Calculated properties

[r2SCAN meta-GGA] Mn3Rh4PdAgIn3 (#119): modulus of rigidity = 60 GPa, elastic modulus = 158 GPa
[r2SCAN meta-GGA] SrY2Si3O10 (#2): modulus of rigidity = 50 GPa, elastic modulus = 129 GPa
[r2SCAN meta-GGA] K4ZnO3 (#2): modulus of rigidity = 11 GPa, elastic modulus = 30 GPa
[r2SCAN+rVV10] Cs3Sc8S12 (#10): modulus of rigidity = 31 GPa, elastic modulus = 77 GPa
[r2SCAN+rVV10] HfSb2 (#129): modulus of rigidity = 40 GPa, elastic modulus = 106 GPa
[r2SCAN+rVV10] Ca4MgTe5 (R-3m): modulus of rigidity = 27 GPa, elastic modulus = 67 GPa
[r2SCAN meta-GGA] Cs2Cu6S5 (I4/mmm): modulus of rigidity = 24 GPa, elastic modulus = 61 GPa
[r2SCAN+rVV10] InGa3Se5 (I212121): modulus of rigidity = 22 GPa, elastic modulus = 54 GPa
[r2SCAN meta-GGA] MnFeCoSi (#216): modulus of rigidity = 131 GPa, elastic modulus = 333 GPa
[r2SCAN+U+rVV10] Cs2Ti2O5 (#12): modulus of rigidity = 33 GPa, elastic modulus = 85 GPa
[r2SCAN meta-GGA] HfTa2AlB4 (#194): modulus of rigidity = 168 GPa, elastic modulus = 404 GPa
[r2SCAN meta-GGA] Ni3ZnB (#221): modulus of rigidity = 47 GPa, elastic modulus = 129 GPa
[r2SCAN meta-GGA] HfZrO2Se2 (#4): modulus of rigidity = 58 GPa, elastic modulus = 152 GPa
[r2SCAN meta-GGA] Ni8Ir18Au (Immm): modulus of rigidity = 163 GPa, elastic modulus = 420 GPa
[r2SCAN meta-GGA] TiP-type ZrP: modulus of rigidity = 86 GPa, elastic modulus = 215 GPa
[r2SCAN meta-GGA] Ni9Be3Si4 (#221): modulus of rigidity = 58 GPa, elastic modulus = 160 GPa
[r2SCAN+U] NiIn3V4O16 (P-1): modulus of rigidity = 46 GPa, elastic modulus = 117 GPa
[r2SCAN meta-GGA] Dy2S3 (#62): modulus of rigidity = 42 GPa, elastic modulus = 108 GPa
[r2SCAN meta-GGA] Sc5Zr2B13 (Pm): modulus of rigidity = 148 GPa, elastic modulus = 351 GPa
[r2SCAN+U+rVV10] NaBi2FeO6 (R3): modulus of rigidity = 49 GPa, elastic modulus = 128 GPa
[r2SCAN meta-GGA] InAlO3 (C2/c): modulus of rigidity = 74 GPa, elastic modulus = 193 GPa
[r2SCAN meta-GGA] Li3Ti3V5Co8Si8 (#25): modulus of rigidity = 120 GPa, elastic modulus = 297 GPa
[r2SCAN+U] TlAl7Cr7SnSb8O48 (#1): modulus of rigidity = 106 GPa, elastic modulus = 276 GPa
[r2SCAN meta-GGA] TaNbSi2Sb2 (#99): modulus of rigidity = 106 GPa, elastic modulus = 255 GPa